Calculated properties

Crystal; Symmetry; Method; Result
CaLa2Pt; R3m; DFT (r2SCAN); "total DOS at the Fermi energy calculated with SOC 0.68 per eV per atom; E_coh with spin-orbit coupling 4.33 eV per atom"
La3BiPN; P21/m; r2SCAN+rVV10; total DOS at the Fermi energy calculated with SOC 0.04 per eV per atom
Y3Rh2Pt; P4/mmm; DFT (r2SCAN); "total DOS at the Fermi energy calculated with SOC 0.53 per eV per atom; E_coh with spin-orbit coupling 5.64 eV per atom"
Ni3SnSe4; C2; DFT (r2SCAN); total DOS at the Fermi energy calculated with SOC 0.35 per eV per atom
TiNb14Sn; P4/mmm; DFT (r2SCAN); total DOS at the Fermi energy calculated with SOC 1.18 per eV per atom
Y3GeTe2; Immm; r2SCAN+rVV10; total DOS at the Fermi energy calculated with SOC 0.32 per eV per atom
Ta2NbSb; Ama2; DFT (r2SCAN); total DOS at the Fermi energy calculated with SOC 0.28 per eV per atom
plutonium diselenide; P4/nmm; DFT (r2SCAN); total DOS at the Fermi energy calculated with SOC 0.44 per eV per atom
WPt; Pmma; DFT (r2SCAN); "total DOS at the Fermi energy calculated with SOC 0.61 per eV per atom; E_coh with spin-orbit coupling 6.60 eV per atom"
NiAgSb2; P-3m1; DFT (r2SCAN); total DOS at the Fermi energy calculated with SOC 0.32 per eV per atom
ScAu6Zn8; R-3; DFT (r2SCAN); total DOS at the Fermi energy calculated with SOC 0.30 per eV per atom
Hf2NbAu; P4/mmm; DFT (r2SCAN); total DOS at the Fermi energy calculated with SOC 0.88 per eV per atom